DFT results

Task: estimate the r²SCAN+rVV10 result for Mo substituting for Si in orthorhombic ZnSiN2 (space group Pna21) (1 in 8).
Answer: calculated electronic gap between occupied and empty levels 1.158 eV

Q: What does r²SCANh give for a titanium atom occupying a zinc lattice site (site 4 of 4) in 8H-ZnS (space group P63mc) (site fraction 1/24)?
A: The calculated electronic gap between occupied and empty levels is 1.490 eV, the net spin magnetic moment per cell is 2 μ_B and the largest on-site spin moment is 1.535 μ_B.

Q: What does hybrid DFT (HSE06) give for the neutral indium vacancy (site 2 of 2) in In4GaAlN6 (space group R3) (supercell of 24 atoms)?
A: The calculated electronic gap between occupied and empty levels is 0.000 eV, the net spin magnetic moment per cell is 3 μ_B and the largest on-site spin moment is 0.563 μ_B.

Task: estimate the DFT-PBEsol result for ordered InP0.25As0.5Sb0.25 (space group P1).
Answer: calculated electronic gap between occupied and empty levels 0.000 eV

Task: estimate the DFT (LDA) result for a silver atom occupying a tin lattice site in chalcopyrite CdSnAs2 (space group I-42d) (site fraction 1/8).
Answer: calculated electronic gap between occupied and empty levels 0.000 eV

Q: What does DFT (r2SCAN) give for the neutral tellurium vacancy (next to 1 Cd, 2 Pb and 3 Sn) in PbCdSn2Te4 (space group P2/m) (supercell of 32 atoms)?
A: The calculated electronic gap between occupied and empty levels is 0.000 eV.

Task: estimate the WC result for the neutral zinc vacancy in CuZnF5 (space group C2/c) (supercell of 28 atoms) (remark: not the ground state; doubtful: the moment doesn't fit the electron count, so bands are partly filled on this k-mesh).
Answer: calculated electronic gap between occupied and empty levels 0.000 eV

Q: What does DFT-PBEsol give for a ruthenium atom occupying a zirconium lattice site in pyrochlore La2Zr2O7 (site fraction 1/8)?
A: The calculated electronic gap between occupied and empty levels is 0.000 eV.

Task: estimate the HSEsol result for a gold atom occupying a bismuth lattice site (3-fold site) in laitakarite (Bi4Se3) (site fraction 1/16).
Answer: calculated electronic gap between occupied and empty levels 0.000 eV

Task: estimate the DFT (LDA) result for the neutral nitrogen self-interstitial in Ga3B3NAs5 (space group P2) (supercell of 24 atoms).
Answer: calculated electronic gap between occupied and empty levels 0.000 eV

Q: What does DFT-PBEsol give for an arsenic atom occupying a nitrogen lattice site (5-fold site) in Mg2ZnBN3 (space group P63/mmc) (4.17% As substitution)?
A: The calculated electronic gap between occupied and empty levels is 0.115 eV.

Task: estimate the r²SCAN+rVV10 result for a manganese atom occupying a chromium lattice site in CrN (space group I4/mmm) (site fraction 1/16) (remark: doubtful: the moment doesn't fit the electron count, so bands are partly filled on this k-mesh).
Answer: calculated electronic gap between occupied and empty levels 0.000 eV

Task: estimate the hybrid DFT (HSE06) result for La3AgO6 (space group P2/m).
Answer: calculated electronic gap between occupied and empty levels 2.528 eV

Task: estimate the DFT (LDA) result for the neutral gallium vacancy (site 3 of 5) in ordered Ga0.625Al0.375P0.625As0.375 (space group P1) (supercell of 32 atoms) (remark: doubtful: the moment doesn't fit the electron count, so bands are partly filled on this k-mesh).
Answer: calculated electronic gap between occupied and empty levels 0.000 eV

Q: What does rev-vdW-DF2 give for the neutral selenium vacancy (site 4 of 4) in Sn2PtS2Se4 (space group P3m1) (supercell of 36 atoms)?
A: The calculated electronic gap between occupied and empty levels is 0.000 eV.

Task: estimate the hybrid DFT (HSE06) result for an antimony atom occupying a tellurium lattice site (site 1 of 3) in ordered CdS0.125Se0.25Te0.625 (space group Pmm2) (site fraction 1/10).
Answer: calculated electronic gap between occupied and empty levels 0.000 eV

Task: estimate the r²SCAN0 result for SrVP2O8 (space group C2/m).
Answer: calculated electronic gap between occupied and empty levels 4.023 eV and largest on-site spin moment 0.868 μ_B

Q: What does rVV10 give for a neutral cobalt-on-niobium antisite defect in NbCoTe2 (space group P3m1) (supercell of 36 atoms) (remark: doubtful: the moment doesn't fit the electron count, so bands are partly filled on this k-mesh)?
A: The calculated electronic gap between occupied and empty levels is 0.000 eV.

Q: What does r²SCAN+rVV10 give for P substituting for As in Sn2As2Te5 (space group P-3m1) (7.14% P) (remark: doubtful: the k-mesh, or the interpolation on it, may be too coarse)?
A: The calculated electronic gap between occupied and empty levels is 0.095 eV.

Task: estimate the hybrid DFT (HSE06) result for a tin atom occupying an indium lattice site in ordered In0.5Ga0.5Sb (space group Pmc21) (site fraction 1/8).
Answer: calculated electronic gap between occupied and empty levels 0.000 eV

Task: estimate the hybrid DFT (HSE06) result for the neutral fluorine self-interstitial in AgF (space group P63/mmc) (supercell of 36 atoms).
Answer: calculated electronic gap between occupied and empty levels 0.000 eV

Task: estimate the r²SCAN+rVV10 result for a niobium atom occupying a tin lattice site in NaCl-type SnSe (site fraction 1/16).
Answer: calculated electronic gap between occupied and empty levels 0.000 eV

Q: What does SOGGA11-X give for a strontium atom occupying a sodium lattice site in NaBC (space group P63/mmc) (12.5% Sr substitution)?
A: The calculated electronic gap between occupied and empty levels is 0.000 eV.

Task: estimate the HISS result for Hf substituting for Ni in Ni2SiO4 (space group Fd-3m) (1 in 8).
Answer: calculated electronic gap between occupied and empty levels 0.000 eV, net spin magnetic moment per cell 12 μ_B and largest on-site spin moment 1.771 μ_B

Task: estimate the hybrid DFT (HSE06) result for a neutral Ga vacancy in In2GaP3 (space group Pmm2) (24-atom cell).
Answer: calculated electronic gap between occupied and empty levels 0.000 eV

Task: estimate the hybrid DFT (HSE06) result for an arsenic atom occupying a selenium lattice site in KCuSe (space group P63/mmc) (site fraction 1/8).
Answer: calculated electronic gap between occupied and empty levels 0.000 eV

Task: estimate the r²SCAN+rVV10 result for Re substituting for Sb (site 1 of 2) in hexagonal GeSb4Te7 (space group P-3m1) (1 in 12).
Answer: calculated electronic gap between occupied and empty levels 0.000 eV

Q: What does DFT-PBEsol give for a neutral O vacancy (next to 1 U) in a sheet of UB2O6 (27-atom cell)?
A: The calculated electronic gap between occupied and empty levels is 0.022 eV.

Task: estimate the DFT (LDA) result for an indium atom occupying a silicon lattice site in ordered Si0.5Ge0.25Sn0.25 (space group Fmm2) (site fraction 1/16).
Answer: calculated electronic gap between occupied and empty levels 0.000 eV

Q: What does PBEsol+D3(BJ) give for the neutral indium vacancy (next to 2 As, 1 P and 1 Sb) in ordered InP0.125As0.75Sb0.125 (space group Pmm2) (supercell of 32 atoms)?
A: The calculated electronic gap between occupied and empty levels is 0.000 eV.

Q: What does hybrid DFT (HSE06) give for a nitrogen atom occupying an oxygen lattice site (3-fold site) in M-GdTaO4 (site fraction 1/16)?
A: The calculated electronic gap between occupied and empty levels is 2.359 eV, the net spin magnetic moment per cell is 29 μ_B and the largest on-site spin moment is 6.945 μ_B.

Task: estimate the DFT (LDA) result for the neutral carbon vacancy (next to 4 Sn) in Sn2Si2CGe3 (space group Cmm2) (supercell of 32 atoms).
Answer: calculated electronic gap between occupied and empty levels 0.000 eV